Calculated properties

crystal	symmetry	system	theory	result
Mn3Ag5	P2/m	-	r²SCAN	density of states N(E) averaged over approximately EF ± 0.4 eV 0.442 states/eV per atom; highest spin moment of any atom 4.433 μB
Al₅NbTi₆	P2/m	at p = 4 GPa	LAK	density of states N(E) averaged over approximately EF ± 0.4 eV 0.717 states/eV per atom
Y6AsBi3Sb2	C2	+3% uniaxial strain along [100]	MS2	density of states N(E) averaged over approximately EF ± 0.4 eV 0.167 states/eV per atom
CrNbMo₂W₂C₆	Cm	-3.6% (001) biaxial strain, out-of-plane dimension fixed	LAK	density of states N(E) averaged over approximately EF ± 0.4 eV 0.294 states/eV per atom
Cu₇Nb₆	R3̄m	-	r²SCAN	density of states N(E) averaged over approximately EF ± 0.4 eV 0.964 states/eV per atom
LiSe₂	Pa3̄	-	PBEsol	density of states N(E) averaged over approximately EF ± 0.4 eV 0.807 states/eV per atom
Ni₈Co₂Rh	C2/m	-2.4% biaxial strain parallel to (010)	PBEsol	density of states N(E) averaged over approximately EF ± 0.4 eV 1.340 states/eV per atom; spin polarization around the Fermi energy -51.80 %; highest spin moment of any atom 1.712 μB; mean in-plane stress σ∥ (positive = tensile) -8.147 GPa
Y2Cu4As5	I4/mmm	-	PBEsol	density of states N(E) averaged over approximately EF ± 0.4 eV 0.302 states/eV per atom